DFT results

HSE06 predicts that Ni2BrCl3 (P1) (P1 order with 36% unlike pairs) (remark: doubtful: it includes the strain energy of another functional's geometry) has a total energy with respect to the P1 configuration with 50% unlike-atom pairs of -0.770 meV/atom.
G0W0+BSE gives BaAl2ZrO6 (P4/mmm) a refractive index n at 589 nm with electron-hole interaction of 2.338.
PBEsol gives Cu$_2$SnSTe$_2$ (P3m1) a mass density of 7.176 g/cc, a mean nearest-neighbour distance of 2.633 Å, an a of 3.840 Å, a c lattice constant of 9.658 Å and an average of the 6 shortest interatomic distances from the Cu site of 2.655 Å.
r2SCAN predicts that LiIrGe$_2$O$_6$ (R3) has an average volume per atom of 9.6 Å^3/atom.
r2SCAN gives Au$_2$Pb (Fd$\bar{3}$m) (-0.5% (001) biaxial strain) a strain energy of 0.411 meV/atom and a mean in-plane stress σ$_∥$ (positive = tensile) of -0.600 GPa.
HSE06 predicts that AgS (C2/c) has a calculated bandgap energy of 0.00 eV.
GLLB-SC predicts that PbZn$_3$SSe$_3$ (Pmm2) (uniaxial [010] strain of +1%) has a conduction-band effective mass of 0.30 m0.
PET-OMat-S (machine-learned potential) predicts that Pd$_2$Cu$_{13}$ (P$\bar{1}$) has an average volume per atom of 12.3 Å^3/atom.